Simulation summary

We ran DFT-r2SCAN on AlY2Si2 (Immm) ((001)-plane biaxial strain: +1%, cell clamped out of plane) and found that its lowest q = 0 optical phonon frequency ν_opt (minus sign if imaginary) is 138.8 cm-1.

When CuAu2 (C2/m) is calculated with EAM (force field), the lowest q = 0 optical phonon frequency ν_opt (minus sign if imaginary) is 63.62 cm-1.

We ran EAM (force field) on Pt3Ti2 (C2/m) and found that its lowest q = 0 optical phonon frequency ν_opt (minus sign if imaginary) is 92.85 cm-1.

We ran DFT-PBEsol on Ga3NPSb (P3m1) and found that its lowest q = 0 optical phonon frequency ν_opt (minus sign if imaginary) is 44.34 cm-1, its electron-phonon coupling constant λ is 0.664 and its electronic MFP λe (T = 300 K) is 5.014 nm.

When Cu2Ba (P6/mmm) is calculated with PET-OMat-S (machine-learned potential), the lowest q = 0 optical phonon frequency ν_opt (minus sign if imaginary) is 100.8 cm-1.

When AlNiAuTi (F-43m) is calculated with MACE-MPA-0 (machine-learned potential), the lowest q = 0 optical phonon frequency ν_opt (minus sign if imaginary) is 52.43 cm-1.

We ran DFT-HSE06 on Cu3TaTi4 (P4/mmm) (remark: doubtful: it relaxed to a cell whose proportions differ from the given one's by over 8%) and found that its lowest q = 0 optical phonon frequency ν_opt (minus sign if imaginary) is 60.39 cm-1.

We ran DFT-r2SCAN on ordered RbCl0.25Br0.75 (Pm-3m) (uniaxially strained by -2.4% along [110]) and found that its lowest q = 0 optical phonon frequency ν_opt (minus sign if imaginary) is 30.60 cm-1.